| Crystal | System | Method | Remark | Result |
|---|---|---|---|---|
| thermal ALD of ScSi on Sc/Si-terminated ScSi(010) (axes c < a < b) from Sc(MeCp)3, then Si3H8 | doses: 10 Pa for 2 s then 100 Pa for 10 s, with 5 s purges | a mean-field microkinetic model on r2SCAN+rVV10//rev-vdW-DF2 (worse than guessing on published processes) | this model missed its lab check; the model has no silicide that is richer in Si; growth from the precursor alone may be false; the precursor already loosens a ligand as it lands; the model has no sink for the precursor's carbon, so any that stays limits growth; no growth of ScSi; that may be false, as this functional puts deposition too far uphill | net per-cycle Sc growth at 100 °C 0.00 atoms/nm² |
| first-order saddle point along the gas-phase oxidative-addition pathway from IrH(PF<sub>3</sub>)<sub>3</sub> + SiH<sub>2</sub>Cl<sub>2</sub> to IrH(SiH<sub>2</sub>Cl)Cl(PF<sub>3</sub>)<sub>3</sub> | singlet PES | ωB97X-D3(BJ) | - | modulus of the imaginary frequency ω‡ 136 cm-1; sum of Hirshfeld atomic charges Σq over the fragment from reactant 1 0.14 e |